rock-salt YN in Fm-3m, neutral Cu interstitial, 32-atom cell
functional: PBE
largest shift of a host atom: 0.292 Å

w-BN in P63mc, neutral B interstitial, 48-atom cell
functional: r2SCAN
largest shift of a host atom: 0.719 Å

Hf2S2SeTe in P3m1, neutral Li interstitial, 24-atom cell
functional: r2SCAN+D3(BJ)
largest shift of a host atom: 0.197 Å

vacancy-ordered double perovskite Cs2MoCl6 in Fm-3m, neutral Cs interstitial, 36-atom cell
functional: PBE
largest shift of a host atom: 1.865 Å

ordered Ba0.5Sr0.5Cd2P2 in C2/m, Cu_i^{×}, simulation box of 30 atoms
functional: r2SCAN
largest shift of a host atom: 0.239 Å

Nb5Si3 in P63/mcm, neutral Nb vacancy (8-fold site), 32-atom cell
functional: PBE
largest shift of a host atom: 0.107 Å

ordered Sn0.5Ge0.25Si0.25O2 in Cmm2, O_i^{×}, simulation box of 48 atoms
functional: PBEsol
largest shift of a host atom: 0.524 Å

ordered Sn0.25Si0.25Ge0.5 in P3m1, F_i^{×}, simulation box of 32 atoms
functional: PBEsol
largest shift of a host atom: 0.060 Å

hexagonal La2O3 in P-3m1, Cu_i^{×}, simulation box of 30 atoms
functional: PBEsol
largest shift of a host atom: 0.188 Å

CdS in I-4m2, O_i^{×}, 32-atom simulation cell, +2% equibiaxial strain parallel to (001)
functional: PBE
largest shift of a host atom: 0.442 Å

schafarzikite-type NiSb2O4, O_i^{×}, simulation box of 28 atoms
functional: PBE
remark: not the ground state
largest shift of a host atom: 0.214 Å

ZnHfSb2 in R3m, Hf_i^{×}, simulation box of 28 atoms
functional: PBE
largest shift of a host atom: 2.383 Å

LiAlW2O8 in P2, Al_i^{×}, simulation box of 24 atoms
functional: PBE
largest shift of a host atom: 2.217 Å

B2NP in Cm, V_B^{×} (site 2 of 6), simulation box of 24 atoms
functional: PBEsol
largest shift of a host atom: 0.210 Å

rock salt KCl in Fm-3m, O_i^{×}, simulation box of 32 atoms
functional: PBE
largest shift of a host atom: 0.586 Å

Ta3V3B4 in P2/m, v_B^{×} (site 1 of 2), simulation box of 30 atoms
functional: r2SCAN
largest shift of a host atom: 0.124 Å

RhCoAl2 in P4/mmm, neutral Rh vacancy, 32-atom cell
functional: PBE
largest shift of a host atom: 0.078 Å

open-framework Si (Si24), Li_i^{×}, simulation box of 36 atoms
functional: PBE
largest shift of a host atom: 0.055 Å

MgHfB4 in Pmmm, H_i^{×}, simulation box of 24 atoms
functional: r2SCAN
largest shift of a host atom: 0.089 Å

ZrGe5N8 in R-3m, N_i^{×}, simulation box of 28 atoms
functional: LDA
largest shift of a host atom: 0.492 Å

hexagonal VB2, N_i^{×}, simulation box of 24 atoms
functional: r2SCAN
largest shift of a host atom: 0.183 Å

ordered Al0.75Ga0.25N in Pm-3m, N_i^{×}, simulation box of 32 atoms
functional: PBEsol
largest shift of a host atom: 0.644 Å

MgAgSb in I-4m2, neutral H interstitial, under +1.2% of biaxial strain in the (001) plane, 24-atom cell
functional: PBEsol
largest shift of a host atom: 0.200 Å

Zr3Ag in Pm-3m, neutral O interstitial, 32-atom cell
functional: r2SCAN
largest shift of a host atom: 0.094 Å

ZrSeF2 in P4/mmm, neutral Se interstitial, 32-atom cell
functional: PBEsol
largest shift of a host atom: 1.363 Å

ordered W0.5Mo0.5Te2 in P-6m2, W_i^{×}, simulation box of 24 atoms
functional: rVV10
largest shift of a host atom: 2.048 Å

RuTe2 in Pa-3, Li_i^{×}, simulation box of 24 atoms
functional: r2SCAN
largest shift of a host atom: 0.248 Å

ordered Mg0.5Cd0.5SnO3 in R3, Cu_i^{×}, simulation box of 40 atoms
functional: r2SCAN
largest shift of a host atom: 0.315 Å

LiAsSe2 in C2/m, neutral Li interstitial, 32-atom cell
functional: r2SCAN
largest shift of a host atom: 0.352 Å

ordered GaAs0.5Sb0.5 in P3m1, As_i^{×}, simulation box of 36 atoms
functional: r2SCAN
largest shift of a host atom: 1.338 Å

CSi5 in P3m1, V_Si^{×} (site 5 of 5), simulation box of 24 atoms
functional: PBEsol
largest shift of a host atom: 0.441 Å

GeSi2O6 in C2, neutral Cu interstitial, 36-atom cell
functional: r2SCAN
largest shift of a host atom: 0.719 Å